Calculated properties

We ran PET-OMAD-S (machine-learned potential) on monoclinic ZrSnNa2Se4 in P2/m, monoclinic and found that its lowest zone-center optical phonon frequency (negative if imaginary) is 58.26 cm-1.
When BiTeS in C2/m (+2.4% uniaxial strain along [010]) is calculated with PET-OMAD-S (machine-learned potential), the lowest zone-center optical phonon frequency (negative if imaginary) is 33.91 cm-1.
When monoclinic AlIn3Sb3As in Cm, monoclinic (-1.5% strain applied along the [100] axis) is calculated with r2SCAN, the lowest zone-center optical phonon frequency (negative if imaginary) is 47.86 cm-1.
When tetragonal ScSb2 in I4/mcm, tetragonal is calculated with PBEsol, the lowest zone-center optical phonon frequency (negative if imaginary) is 23.68 cm-1.
When L12 Al3Ta is calculated with r2SCAN, the lowest zone-center optical phonon frequency (negative if imaginary) is 205.9 cm-1.
We ran HSE06 on Ga2Al2BN5 in Imm2 and found that its lowest zone-center optical phonon frequency (negative if imaginary) is 127.2 cm-1.
We ran r2SCAN on tetragonal Au4Zr in I4/m, tetragonal (using the TiAu4 cell parameters) and found that its lowest zone-center optical phonon frequency (negative if imaginary) is 88.40 cm-1.
When monoclinic Ga2CuLiSe2S2 in C2, monoclinic (+2.4% biaxial strain in (010), no Poisson relaxation) is calculated with HSE06, the lowest zone-center optical phonon frequency (negative if imaginary) is 73.26 cm-1.
When tetragonal Hf2YN3 in I4/mmm, tetragonal is calculated with HSE06, the lowest zone-center optical phonon frequency (negative if imaginary) is 133.8 cm-1.
When Rb2SrCd2O4 in C2/m is calculated with r2SCAN, the lowest zone-center optical phonon frequency (negative if imaginary) is 67.16 cm-1, the orientationally averaged electronic relative permittivity ε_r,∞ is 3.510 and the n_∞ (orientational average) is 1.873.
When InAl3P3As in Pmm2 is calculated with PBEsol, the lowest zone-center optical phonon frequency (negative if imaginary) is 69.93 cm-1, the orientation-averaged phonon thermal conductivity at 300 K is 26.53 W m-1 K-1 and the mean κ_lat of the monoisotopic crystal at T = 300 K is 26.57 W m-1 K-1.
We ran PBEsol on tetragonal ZnRhCuTa in I-4m2, tetragonal and found that its lowest zone-center optical phonon frequency (negative if imaginary) is 135.5 cm-1.
We ran HSE03 on Hf2AlSi2 in Immm and found that its lowest zone-center optical phonon frequency (negative if imaginary) is 95.33 cm-1.
We ran LDA on Na2LiMoF6 in Fm-3m and found that its lowest zone-center optical phonon frequency (negative if imaginary) is -144.3 cm-1.
We ran PBEsol on orthorhombic GaKO2 in Pna2_1, orthorhombic (using the KAlO2 cell parameters) and found that its lowest zone-center optical phonon frequency (negative if imaginary) is 53.21 cm-1.
We ran PET-MAD-S 1.6 (machine-learned potential) on In4GeS3 in I4/mmm and found that its lowest zone-center optical phonon frequency (negative if imaginary) is 29.85 cm-1.